Simulation summary

interstitial C at the metastable form of the coincidence interface of C54 TiSi2(001) with N-terminated TiN(111), one solute atom per 1.38 nm², matched at 7:19 surface cells, rotated by 4.2°, TiN strained by -3.1% and -3.6%, with a the shortest axis and c the longest; r²SCAN (remark: not checked against measurements; an idealized interface, with no sites tried inside the TiN; the clean interface may be only metastable; the fracture surfaces are metastable; the host has moments that may be an artifact; the conductor would break within itself first); E_seg^FS, interstitial solute from bulk TiSi2 to the TiN fracture surface (negative = bound): -2.20 eV